First-principles data

According to harmonic transition-state theory on r2SCAN+rVV10//rev-vdW-DF2, the reaction AlHI* → AlH* + I* on Al-terminated Al3Ti(110) (remark: the same calculation in rev-vdW-DF2 missed its lab check on barriers) has a log10 of the forward rate constant in s⁻¹ at 200 °C of 11.2, a log10 of the forward rate constant in s⁻¹ at 300 °C of 11.5, a log10 of the forward rate constant in s⁻¹ at 400 °C of 11.7 and a log10 of the reverse rate constant in s⁻¹ at 300 °C, per site at unit coverages of 12.4.
At the harmonic transition-state theory on rev-vdW-DF2 level, SiHCl* dissociation to SiH* and Cl* on Mo/Si-terminated t-MoSi2(110) (remark: this method missed its lab check on barriers) shows a log10 of the forward rate constant in s⁻¹ at 200 °C of 11.6, a log10 of the forward rate constant in s⁻¹ at 300 °C of 11.8, a log10 of the forward rate constant in s⁻¹ at 400 °C of 11.9 and a log10 of the reverse rate constant in s⁻¹ at 300 °C, per site at unit coverages of 8.7.
At the harmonic transition-state theory on optB88-vdW//rev-vdW-DF2 level, the elementary step Al(C2H5)F* → Al(C2H5)* + F* at the Al/Rh-terminated (110) surface of RhAl (remark: the same calculation in rev-vdW-DF2 missed its lab check on barriers) shows a log10 of the forward rate constant in s⁻¹ at 200 °C of 5.1, a log10 of the forward rate constant in s⁻¹ at 300 °C of 6.5, a log10 of the forward rate constant in s⁻¹ at 400 °C of 7.5 and a log10 of the reverse rate constant in s⁻¹ at 300 °C, per site at unit coverages of 11.9.
At the harmonic transition-state theory on optB88-vdW//rev-vdW-DF2 level, the reaction RuO3(OH)* → RuO3* + OH* on Ru/Si-terminated CsCl-type RuSi(110) (remark: the same calculation in rev-vdW-DF2 missed its lab check on barriers; the surface itself rearranges; only an estimate, as no saddle converged; a reactant or product has no intact minimum) shows a log10 of the forward rate constant in s⁻¹ at 200 °C of 6.1, a log10 of the forward rate constant in s⁻¹ at 300 °C of 7.3 and a log10 of the forward rate constant in s⁻¹ at 400 °C of 8.2.
According to harmonic transition-state theory on RPBE//rev-vdW-DF2, the reaction Ti(cyclo[CCHCHCHCH])* → Ti* + cyclo[CCHCHCHCH]* on Si-terminated TiSi(210) (axes b < c < a) has a log10 of the forward rate constant in s⁻¹ at 200 °C of -6.2, a log10 of the forward rate constant in s⁻¹ at 300 °C of -3.0, a log10 of the forward rate constant in s⁻¹ at 400 °C of -0.6 and a log10 of the reverse rate constant in s⁻¹ at 300 °C, per site at unit coverages of 9.1.
At the harmonic transition-state theory on RPBE//rev-vdW-DF2 level, the reaction acac* + CH3OH* → Hacac* + CH3O* on Rh(111) (Hacac: acetylacetone (enol), acac: acetylacetonate) (remark: a lower minimum lies just before the saddle) shows a log₁₀(k1/s⁻¹), forward step, per site with θ = 1 for each adsorbed reactant, T = 200 °C of 6.9, a log₁₀(k1/s⁻¹), forward step, per site with θ = 1 for each adsorbed reactant, T = 300 °C of 7.6 and a log₁₀(k1/s⁻¹), forward step, per site with θ = 1 for each adsorbed reactant, T = 400 °C of 8.1.
According to harmonic transition-state theory on optB88-vdW//rev-vdW-DF2, SiBr2N(CH3)2* → N(CH3)2* + SiBr2* on Si-terminated NbSi2(10-12) (remark: the same calculation in rev-vdW-DF2 missed its lab check on barriers) has a log10 of the forward rate constant in s⁻¹ at 200 °C of 8.2, a log10 of the forward rate constant in s⁻¹ at 300 °C of 9.1, a log10 of the forward rate constant in s⁻¹ at 400 °C of 9.8 and a log10 of the reverse rate constant in s⁻¹ at 300 °C, per site at unit coverages of 9.9.
According to harmonic transition-state theory on rev-vdW-DF2, the elementary step Ru(CH2CHCHCH2)(CO)3* + O* → Ru(CH2CHCHCH)(CO)3* + OH* on Ru(0001) (remark: this method missed its lab check on barriers; a much lower path may exist) has a log₁₀(k1/s⁻¹), forward step, per site with θ = 1 for each adsorbed reactant, T = 200 °C of -12.3, a log₁₀(k1/s⁻¹), forward step, per site with θ = 1 for each adsorbed reactant, T = 300 °C of -7.7, a log₁₀(k1/s⁻¹), forward step, per site with θ = 1 for each adsorbed reactant, T = 400 °C of -4.4 and a log10 of the reverse rate constant in s⁻¹ at 300 °C, per site at unit coverages of -4.8.
According to harmonic transition-state theory on rev-vdW-DF2, the reaction CN* → C* + N* on Al-terminated RuAl(100) (remark: this method missed its lab check on barriers) has a log10 of the forward rate constant in s⁻¹ at 200 °C of -9.6, a log10 of the forward rate constant in s⁻¹ at 300 °C of -6.0, a log10 of the forward rate constant in s⁻¹ at 400 °C of -3.4 and a log10 of the reverse rate constant in s⁻¹ at 300 °C, per site at unit coverages of 1.6.
At the harmonic transition-state theory on rev-vdW-DF2 level, the reaction Mo(N(CH3)2)2* → Mo(N(CH3)2)* + N(CH3)2* on Mo/N-terminated β-Mo2N(001) (remark: this method missed its lab check on barriers; the saddle has no imaginary mode on a rigid slab; an earlier saddle may be higher) shows a log10 of the forward rate constant in s⁻¹ at 200 °C of 1.6, a log10 of the forward rate constant in s⁻¹ at 300 °C of 3.5, a log10 of the forward rate constant in s⁻¹ at 400 °C of 4.9 and a log10 of the reverse rate constant in s⁻¹ at 300 °C, per site at unit coverages of 11.2.
According to harmonic transition-state theory on optB88-vdW//rev-vdW-DF2, the reaction CH2CHCCH* → CH2CHCC* + H* on Cu(111) (remark: the same calculation in rev-vdW-DF2 missed its lab check on barriers) has a log10 of the forward rate constant in s⁻¹ at 200 °C of 0.2, a log10 of the forward rate constant in s⁻¹ at 300 °C of 2.7, a log10 of the forward rate constant in s⁻¹ at 400 °C of 4.5, a log10 of the reverse rate constant in s⁻¹ at 300 °C, per site at unit coverages of 4.3 and a log10 of the fraction of gas-phase collisions with the surface that lead to reaction at 300 °C of -3.6.
According to harmonic transition-state theory on rev-vdW-DF2, the Al(CH3)3Br* + TiBr3* ⟶ Al(CH3)2Br* + Ti(CH3)Br3* step at the Al-terminated γ-TiAl (110) slab (remark: this method missed its lab check on barriers; the barrier may be too low, as DFT didn't follow the whole path; only an estimate, as no saddle converged) has a log₁₀(k1/s⁻¹), forward step, per site with θ = 1 for each adsorbed reactant, T = 200 °C of 10.8, a log₁₀(k1/s⁻¹), forward step, per site with θ = 1 for each adsorbed reactant, T = 300 °C of 10.9, a log₁₀(k1/s⁻¹), forward step, per site with θ = 1 for each adsorbed reactant, T = 400 °C of 11.0 and a log10 of the reverse rate constant in s⁻¹ at 300 °C, per site at unit coverages of 5.7.
At the harmonic transition-state theory on r2SCAN+rVV10//rev-vdW-DF2 level, the reaction Mo(C6H6)* + O* → Mo* + cyclo[CH(O)CHCHCHCHCH]* on Mo(321) (remark: the same calculation in rev-vdW-DF2 missed its lab check on barriers; the barrier may be far too high, as the path may not begin at the reactant's lowest pose; only an estimate, as no saddle converged) shows a log₁₀(k1/s⁻¹), forward step, per site with θ = 1 for each adsorbed reactant, T = 200 °C of -16.9, a log₁₀(k1/s⁻¹), forward step, per site with θ = 1 for each adsorbed reactant, T = 300 °C of -11.5, a log₁₀(k1/s⁻¹), forward step, per site with θ = 1 for each adsorbed reactant, T = 400 °C of -7.8 and a log10 of the reverse rate constant in s⁻¹ at 300 °C, per site at unit coverages of 5.2.
According to harmonic transition-state theory on RPBE//rev-vdW-DF2, the reaction CH2CH2CH2C* → CHCH2CH2C* + H* on Ir(111) has a log10 of the forward rate constant in s⁻¹ at 200 °C of 7.5, a log10 of the forward rate constant in s⁻¹ at 300 °C of 8.4, a log10 of the forward rate constant in s⁻¹ at 400 °C of 9.1 and a log10 of the reverse rate constant in s⁻¹ at 300 °C, per site at unit coverages of 8.5.
According to harmonic transition-state theory on optB88-vdW//rev-vdW-DF2, CH3N(C)CH2CN(CH)CH3(ads) → CH3N(C)CH2CNCH3(ads) + CH(ads) on Ni(111) (remark: the same calculation in rev-vdW-DF2 missed its lab check on barriers) has a log10 of the forward rate constant in s⁻¹ at 200 °C of 8.4, a log10 of the forward rate constant in s⁻¹ at 300 °C of 9.1, a log10 of the forward rate constant in s⁻¹ at 400 °C of 9.7 and a log10 of the reverse rate constant in s⁻¹ at 300 °C, per site at unit coverages of 1.1.
At the harmonic transition-state theory on r2SCAN+rVV10//rev-vdW-DF2 level, scission of CH3CC* into CH2CC* and H* on the (011) face of IrSi terminated by Si (axes b < a < c) (remark: the same calculation in rev-vdW-DF2 missed its lab check on barriers) shows a log10 of the forward rate constant in s⁻¹ at 200 °C of -2.0, a log10 of the forward rate constant in s⁻¹ at 300 °C of 0.6, a log10 of the forward rate constant in s⁻¹ at 400 °C of 2.4 and a log10 of the reverse rate constant in s⁻¹ at 300 °C, per site at unit coverages of 4.4.
According to harmonic transition-state theory on rev-vdW-DF2, SiHCH3* → CH3* + SiH* over the Si-terminated (011) facet of RhSi (MnP-type structure, b < a < c) (remark: this method missed its lab check on barriers) has a log10 of the forward rate constant in s⁻¹ at 200 °C of 3.3, a log10 of the forward rate constant in s⁻¹ at 300 °C of 4.9, a log10 of the forward rate constant in s⁻¹ at 400 °C of 6.1 and a log10 of the reverse rate constant in s⁻¹ at 300 °C, per site at unit coverages of 4.8.
At the harmonic transition-state theory on r2SCAN+rVV10//rev-vdW-DF2 level, CH2C* → CH2* + C* on Al/Sc-terminated Al3Sc(111) (remark: the same calculation in rev-vdW-DF2 missed its lab check on barriers) shows a log10 of the forward rate constant in s⁻¹ at 200 °C of -3.8, a log10 of the forward rate constant in s⁻¹ at 300 °C of -0.8 and a log10 of the forward rate constant in s⁻¹ at 400 °C of 1.3.
According to harmonic transition-state theory on rev-vdW-DF2, CH3N(CH2)CHC(CH2)O* decomposition to CH3NCHC(CH2)O* + CH2* on an Ni-terminated δ-Ni2Si(100) slab with axes labelled so that b < a < c (remark: this method missed its lab check on barriers) has a log10 of the forward rate constant in s⁻¹ at 200 °C of 2.1, a log10 of the forward rate constant in s⁻¹ at 300 °C of 4.0, a log10 of the forward rate constant in s⁻¹ at 400 °C of 5.4 and a log10 of the reverse rate constant in s⁻¹ at 300 °C, per site at unit coverages of 2.1.
According to harmonic transition-state theory on rev-vdW-DF2, the elementary step HCO* → CO* + H* at the Ni/Si-terminated (111) surface of NiSi (remark: this method missed its lab check on barriers; a much lower path may exist) has a log10 of the forward rate constant in s⁻¹ at 200 °C of 0.2, a log10 of the forward rate constant in s⁻¹ at 300 °C of 2.7, a log10 of the forward rate constant in s⁻¹ at 400 °C of 4.5 and a log10 of the reverse rate constant in s⁻¹ at 300 °C, per site at unit coverages of 5.1.
At the harmonic transition-state theory on RPBE//rev-vdW-DF2 level, scission of CCN* into C2* and N* on the (011) face of PtSi terminated by Si (axes b < a < c) (remark: the surface itself rearranges) shows a log10 of the forward rate constant in s⁻¹ at 200 °C of -23.2, a log10 of the forward rate constant in s⁻¹ at 300 °C of -16.8, a log10 of the forward rate constant in s⁻¹ at 400 °C of -12.4 and a log10 of the reverse rate constant in s⁻¹ at 300 °C, per site at unit coverages of -0.3.
At the harmonic transition-state theory on r2SCAN+rVV10//rev-vdW-DF2 level, the reaction AlHCl2* → AlHCl* + Cl* on Al/Ir-terminated IrAl(110) (remark: the same calculation in rev-vdW-DF2 missed its lab check on barriers; a bond is so stretched that an adsorbate may be little more than its pieces) shows a log10 of the forward rate constant in s⁻¹ at 200 °C of 9.6, a log10 of the forward rate constant in s⁻¹ at 300 °C of 10.1, a log10 of the forward rate constant in s⁻¹ at 400 °C of 10.5 and a log10 of the reverse rate constant in s⁻¹ at 300 °C, per site at unit coverages of 11.4.
According to harmonic transition-state theory on rev-vdW-DF2, NHN* → N2* + H* on the N-terminated ε-TaN(10-11) surface (remark: this method missed its lab check on barriers) has a log10 of the forward rate constant in s⁻¹ at 200 °C of 0.4, a log10 of the forward rate constant in s⁻¹ at 300 °C of 2.6, a log10 of the forward rate constant in s⁻¹ at 400 °C of 4.1 and a log10 of the reverse rate constant in s⁻¹ at 300 °C, per site at unit coverages of -1.5.
According to harmonic transition-state theory on RPBE//rev-vdW-DF2, the reaction AlH(N(CH3)2)2* → AlH(N(CH3)2)* + N(CH3)2* on Al/Ni-terminated NiAl(110) has a log10 of the forward rate constant in s⁻¹ at 200 °C of 4.0, a log10 of the forward rate constant in s⁻¹ at 300 °C of 5.8, a log10 of the forward rate constant in s⁻¹ at 400 °C of 7.0, a log10 of the reverse rate constant in s⁻¹ at 300 °C, per site at unit coverages of 11.1 and a log10 of the fraction of gas-phase collisions with the surface that lead to reaction at 300 °C of -4.1.